DFT results

1. Pd6 Pt2 V1 (space group Fmmm, orthorhombic): MS-PBEl (remark: doubtful: it includes the strain energy of another functional's geometry) formation energy per atom -0.2 eV per atom
2. As2 Au1 In1(010) surface (space group C2/m, monoclinic), 3.7-Å-thick slab: HISS (remark: doubtful: it includes the strain energy of another functional's geometry) surface energy 0.5 J/m²
3. Ta3In (space group Pm-3n), neutral In-on-Ta antisite, 32-atom cell: SOGGA11 DOS within ~0.4 eV of E$_F$ 1.012 states/eV per atom
4. Be1 Mg2 S1 Se1 Te1 (space group Cm, monoclinic): r2SCAN+D4 (remark: doubtful) hole effective mass (harmonic mean over directions) 0.582 mₑ
5. CuSO$_4$ (copper(II) sulfate) (space group P2$_1$/m, monoclinic), isolated sheet, 2L: HISS (remark: not the ground state; doubtful) conduction-band effective mass 3.28 mₑ
6. CoAg (space group P-3m1): EAM (force field) modulus of rigidity (Hill average) 46.63 GPa, polycrystalline Young's modulus (Hill) 126.1 GPa, elastic constant C$_{11}$ 218.8 GPa, elastic constant C$_{12}$ 125.7 GPa, elastic constant C$_{13}$ 95.45 GPa, elastic constant C$_{33}$ 214.9 GPa
7. Fe2 Ni2 Pd1 Pt1 (space group P4/mmm, tetragonal): HSE12s calculated band gap 0.0 eV
8. Ac1 N4 V1 Zn2(100) surface (space group I-42m, tetragonal), 13.4-Å-thick slab: BEEF-vdW ionization energy 5.3 eV
9. Al3 Pt1 Ta2 (space group R-3m, rhombohedral), neutral N interstitial (N$_{i}$), 24-atom supercell: r2SCAN maximum atomic displacement in the host lattice 0.242 Å
10. perovskite GdTiO$_3$(100) surface, 5.6-Å-thick slab: PBEsol+U+SOC (remark: doubtful) ionization energy 3.2 eV
11. Ge1 Sc1 Te1 (space group P4/nmm, tetragonal): r2SCAN+SOC calculated band gap 0.0 eV
12. Ca1 Ir1 Ni1 P2 (space group I-4m2, tetragonal): r2SCAN DOS within ~0.2 eV of E$_F$ 0.589 states/eV per atom
13. Bi3 Nb4 Sb1 Si4 (space group I4mm, tetragonal): SG4 DOS within ~0.4 eV of E$_F$ 0.306 states/eV per atom
14. Ga3 In1 Se3 Te1 (space group P1, triclinic), substitutional As impurity at the Se site (As$_{Se}$) (site 6 of 6), 1-in-12 replacement: BEEF-vdW (remark: doubtful: the moment doesn't fit the electron count, so bands are partly filled on this k-mesh) M$_{tot}$ per cell 0.552 Bohr magnetons, largest single-site spin moment (m$_{max}$) 0.045 Bohr magnetons
15. PtAgO2 (space group P2/m), (001) surface, 14.0 Å film: PBEsol surface energy 0.6 J/m²
16. Co2 Ga1 Ir1 (space group F-43m, cubic): LDA DOS within ~0.4 eV of E$_F$ 1.228 states/eV per atom, spin polarization around the Fermi energy -60.91 %, largest single-site spin moment (m$_{max}$) 1.589 Bohr magnetons